Computed values

## BiGaMg in Pnma
r2SCAN+rVV10 results
interband contribution to ε2 at 3 eV: 23
interband contribution to ε2 at 5 eV: 4.0

## Au9CuIn2 in P4/mmm
r²SCAN results
interband contribution to ε2 at 0.5 eV: 74
interband contribution to ε2 at 0.75 eV: 24
interband contribution to ε2 at 1 eV: 11
interband contribution to ε2 at 1.25 eV: 6.3
interband contribution to ε2 at 1.5 eV: 5.5
interband contribution to ε2 at 2 eV: 7.9

## La2YGa2 in P4/mbm
r²SCAN results
interband contribution to ε2 at 0.5 eV: 31
interband contribution to ε2 at 0.75 eV: 42
interband contribution to ε2 at 1 eV: 43
interband contribution to ε2 at 1.25 eV: 33
interband contribution to ε2 at 1.5 eV: 24
interband contribution to ε2 at 2 eV: 10

## Mg4As3 in I-43d
r²SCAN results
interband contribution to ε2 at 3 eV: 11
interband contribution to ε2 at 5 eV: 13